DFT results

Crystal & Case & Method & Remark & ⁶⁷Zn quadrupolar coupling constant C_Q [MHz] \\
\hline
InGaZnO4 (amorphous) & Zn atom (bonded to 5 O; to 4 O without the defect; 3.90 Å from the defect) at interstitial H (charge -1; as a hydroxyl; nearest metals Zn at 2.4 Å, Zn at 2.6 Å, In at 2.8 Å, In at 2.8 Å and In at 2.9 Å) & LAK on r2SCAN geometries & such values missed their lab check; a learned potential made the glass; it may ionize in a larger cell; metals trap two of the electrons, and in HSE06 such forms are almost never as stable as charge +1 & -20.7 \\